crystal  space group  functional  remark  mixing enthalpy with respect to P3̄m1 CMo₂ and P3̄m1 CNb₂ [meV/atom]
C₂NbMo₃  P3̄m1, trigonal  vdW-DF-cx  doubtful: it includes the strain energy of another functional's geometry  -29.09